First-principles data

When AlN (amorphous) (5 cells, 108 atoms per cell) is calculated with r²SCAN+rVV10 (remark: a learned potential made the glass), the calculated median gap at Γ with tail states is 2.69 eV.
We ran rev-vdW-DF2 on r²SCAN+rVV10 geometries on amorphous SiO_x (x = 1.5) in a supercell of composition Si₄₄O₆₆ (5 cells, 110 atoms per cell) (remark: the glass is a bond-switching model) and found that its calculated median gap at Γ with tail states is 2.71 eV.
We ran PBE0-D3(BJ) on r²SCAN+rVV10 geometries on HfO₂ (amorphous) (5 cells, 108 atoms per cell) (remark: a learned potential made the glass) and found that its calculated median gap at Γ with tail states is 6.33 eV.
When amorphous SiOₓ with x = 1.75 (modelled as Si40O70) (over 5 cells of 110 atoms) is calculated with r²SCAN+rVV10 (remark: the glass is a bond-switching model), the calculated median gap at Γ with tail states is 4.66 eV.
When a-SiO₂ with a low mass density (5 cells, 108 atoms per cell) is calculated with PBE0-D3(BJ) on r²SCAN+rVV10 geometries (remark: the glass is a bond-switching model), the calculated median gap at Γ with tail states is 8.24 eV.
We ran PBE0-D3(BJ) on r²SCAN+rVV10 geometries on amorphous Si2N2O (over 5 cells of 110 atoms) (remark: a learned potential made the glass) and found that its calculated median gap at Γ with tail states is 5.47 eV.
When Sc₂O₃ (amorphous) (5 cells, 105 atoms per cell) is calculated with r²SCAN+rVV10 (remark: a learned potential made the glass), the calculated median gap at Γ with tail states is 4.22 eV.